First-principles data

Crystal, Symmetry, Case, Theory, Volume [Å³ per atom]
scandium tantalate, "Cmmm, orthorhombic", -1% uniaxial strain parallel to [010], DFT (PBEsol), 11.7
ordered Cd0.75Mg0.25S0.5Te0.5, "Pmm2, orthorhombic", -, r2SCAN meta-GGA, 29.4